First-principles data

Compound  Case  Functional  Remark  Result
3C-SiC (F-43m) containing 3.0×10²¹ cm⁻³ of substitutional P_C (6.25% of the C sublattice)  without spin-orbit coupling, periodic arrangement of neutral dopant atoms, undoped bulk r2SCAN cell dimensions  r2SCAN  not checked against measurements  EF − EC (undoped host with the same number of electrons in jellium) 0.963 eV
InGaZnO4 (space group R3m) with 6.25% Hf substitution on the Zn sublattice (7.7×10²⁰ cm⁻³)  Ga and Zn on separate crystal planes, periodically arranged neutral dopants, cell fixed to the undoped r2SCAN one, spin-orbit interaction omitted  LAK on r²SCAN geometries  not checked against measurements  EF − EC 1.373 eV
ZnO:Y (P63mc, [Y] = 1.2×10²¹ cm⁻³, 2.78% of Zn sites)  without spin-orbit coupling, periodic arrangement of neutral dopant atoms, undoped bulk r2SCAN cell dimensions  HSE06 on r²SCAN geometries  not checked against measurements  EF − EC 1.192 eV
InP (F-43m) with Te on 3.12% of the P sites (6.1×10²⁰ cm⁻³)  periodic array of neutral dopants, at the undoped r2SCAN+rVV10 lattice, no spin-orbit coupling  r2SCAN  not checked against measurements  penetration of the Fermi level into the rigid conduction band of the undoped host filled with as many electrons 0.920 eV; DOS(EF) of the pristine host under equivalent rigid-band electron doping 3.7e+21 per eV per cm³
In2O3 (Ia-3) doped on In sites at an atomic ratio Ta/(Ta + In) = 6.25% (1.9×10²¹ cm⁻³)  r2SCAN cell dimensions of the dopant-free crystal, periodic neutral dopants on 6-coordinate sites with O ligands, local point group 2, spin-orbit effects excluded  HSE06 on r²SCAN geometries  not checked against measurements; another form is close in energy, and other methods may prefer it  EF − EC (undoped host with the same number of electrons in jellium) 2.501 eV
3C-SiC (F-43m) containing 3.0×10²¹ cm⁻³ of substitutional As_Si (6.25% of the Si sublattice)  without spin-orbit coupling, periodic arrangement of neutral dopant atoms, undoped bulk r2SCAN cell dimensions  r2SCAN  not checked against measurements  EF − EC (undoped host with the same number of electrons in jellium) 0.963 eV
crystalline germanium (Fd-3m) with 8.1×10²⁰ cm⁻³ of bismuth impurities occupying 1.85% of the lattice sites  neutral dopants in a periodic supercell, undoped r2SCAN lattice parameters, without SOC, CBM taken at L  LAK on r²SCAN geometries  not checked against measurements; the sampled k-points may miss some valleys  EF − EC (undoped host with the same number of electrons in jellium) 0.397 eV
F-43m InP containing 7.3×10²⁰ cm⁻³ of Se_P defects (3.7% of P sites)  ordered neutral dopants, r2SCAN+rVV10 lattice parameters of the pristine host, spin-orbit coupling neglected  HSE06 on r²SCAN geometries  not checked against measurements; the Fermi level is uncertain; the sampled k-points may miss some valleys  EF − EC 1.057 eV
Si (Fd-3m) with As on 1.56% of the Si sites (7.7×10²⁰ cm⁻³)  periodic array of neutral dopants, at the undoped r2SCAN lattice, no spin-orbit coupling  HSE06 on r²SCAN geometries  not checked against measurements  penetration of the Fermi level into the rigid conduction band of the undoped host filled with as many electrons 0.243 eV; DOS(EF) of the pristine host under equivalent rigid-band electron doping 5.8e+21 per eV per cm³
germanium (space group Fd-3m) with a substitutional antimony concentration of 1.4×10²¹ atoms/cm³ (3.12 at.%)  neutral dopants in a periodic supercell, undoped r2SCAN lattice parameters, without SOC, CBM taken at L  LAK on r²SCAN geometries  not checked against measurements; the sampled k-points may miss some valleys  EF − EC (undoped host with the same number of electrons in jellium) 0.483 eV
Si-doped InGaZnO4 (R3m, 25% of Zn sites substituted, 3.1×10²¹ cm⁻³)  Ga and Zn on separate crystal planes, periodically arranged neutral dopants, cell fixed to the undoped r2SCAN one, spin-orbit interaction omitted  TASK on r²SCAN geometries  not checked against measurements; the Fermi level is uncertain  EF − EC 2.495 eV
GaAs (F-43m) with S on 3.12% of the As sites (6.9×10²⁰ cm⁻³)  periodic array of neutral dopants, at the undoped r2SCAN lattice, no spin-orbit coupling  LAK on r²SCAN geometries  not checked against measurements; the sampled k-points may miss some valleys  EF − EC (undoped host with the same number of electrons in jellium) 0.592 eV
crystalline germanium (Fd-3m) with 6.8×10²⁰ cm⁻³ of phosphorus impurities occupying 1.56% of the lattice sites  neutral dopants in a periodic supercell, undoped r2SCAN lattice parameters, without SOC, CBM taken at L  TASK on r²SCAN geometries  not checked against measurements  penetration of the Fermi level into the rigid conduction band of the undoped host filled with as many electrons 0.418 eV; DOS(EF) of the pristine host under equivalent rigid-band electron doping 3e+21 per eV per cm³
Al-doped InGaZnO4 (R3m, 11.1% of Zn sites substituted, 1.4×10²¹ cm⁻³)  Ga and Zn on separate crystal planes, periodically arranged neutral dopants, cell fixed to the undoped r2SCAN one, spin-orbit interaction omitted  HSE06 on r²SCAN geometries  not checked against measurements  EF − EC 1.362 eV
crystalline germanium (Fd-3m) with 8.1×10²⁰ cm⁻³ of phosphorus impurities occupying 1.85% of the lattice sites  neutral dopants in a periodic supercell, undoped r2SCAN lattice parameters, without SOC, CBM taken at L  LAK on r²SCAN geometries  not checked against measurements; the sampled k-points may miss some valleys  EF − EC (undoped host with the same number of electrons in jellium) 0.397 eV
crystalline germanium (Fd-3m) with 8.1×10²⁰ cm⁻³ of antimony impurities occupying 1.85% of the lattice sites  neutral dopants in a periodic supercell, undoped r2SCAN lattice parameters, without SOC, CBM taken at L  LAK on r²SCAN geometries  not checked against measurements; the sampled k-points may miss some valleys  EF − EC 0.390 eV
SnO2 (P42/mnm) doped on the O site at an atomic ratio Cl/(Cl + O) = 1.56% (8.6×10²⁰ cm⁻³)  periodic neutral dopants on C2v sites, pristine r2SCAN cell, no SOC  TASK on r²SCAN geometries  not checked against measurements; another form is close in energy, and other methods may prefer it  EF − EC (undoped host with the same number of electrons in jellium) 1.040 eV
4H-SiC (P63mc) with As on 2.78% of the Si sites (1.3×10²¹ cm⁻³)  periodic array of neutral dopants, site beside 4 C (quasi-cubic), at the undoped r2SCAN lattice, site symmetry 3m, no spin-orbit coupling  r2SCAN  not checked against measurements; another form is close in energy, and other methods may prefer it  EF − EC (undoped host with the same number of electrons in jellium) 0.379 eV
ZnO (space group P63mc) with 2.08% Si occupancy of the Zn sites (8.8×10²⁰ Si atoms per cm³)  without spin-orbit coupling, periodic arrangement of neutral dopant atoms, undoped bulk r2SCAN cell dimensions  LAK on r²SCAN geometries  not checked against measurements  EF − EC 1.423 eV
F-43m GaAs containing 6.9×10²⁰ cm⁻³ of Te_As defects (3.12% of As sites)  without spin-orbit coupling, periodic arrangement of neutral dopant atoms, undoped bulk r2SCAN cell dimensions  r2SCAN  not checked against measurements; the sampled k-points may miss some valleys  EF − EC (undoped host with the same number of electrons in jellium) 0.744 eV
GaAs (F-43m) with Si on 6.25% of the Ga sites (1.4×10²¹ cm⁻³)  periodic array of neutral dopants, at the undoped r2SCAN lattice, no spin-orbit coupling  TASK on r²SCAN geometries  not checked against measurements  penetration of the Fermi level into the rigid conduction band of the undoped host filled with as many electrons 0.816 eV; DOS(EF) of the pristine host under equivalent rigid-band electron doping 6.2e+21 per eV per cm³
GaN (space group P63mc) with 1.39% Ge occupancy of the Ga sites (6.1×10²⁰ Ge atoms per cm³)  without spin-orbit coupling, periodic arrangement of neutral dopant atoms, undoped bulk r2SCAN cell dimensions  TASK on r²SCAN geometries  not checked against measurements  EF − EC (undoped host with the same number of electrons in jellium) 0.947 eV
Ge-doped β-Ga2O3 (C2/m, 4.17% of Ga sites substituted, 1.6×10²¹ cm⁻³)  periodic supercell, dopant charge state q = 0, site next to 4 O, undoped r2SCAN cell parameters, site point group m, SOC not included  r2SCAN  not checked against measurements; another form is close in energy, and other methods may prefer it  penetration of the Fermi level into the rigid conduction band of the undoped host filled with as many electrons 1.358 eV; DOS(EF) of the pristine host under equivalent rigid-band electron doping 2.3e+21 per eV per cm³
InAs (F-43m) with Si on 1.56% of the In sites (2.8×10²⁰ cm⁻³)  periodic array of neutral dopants, at the undoped r2SCAN+rVV10 lattice, no spin-orbit coupling  r2SCAN  not checked against measurements; the sampled k-points may miss some valleys  EF − EC (undoped host with the same number of electrons in jellium) 1.201 eV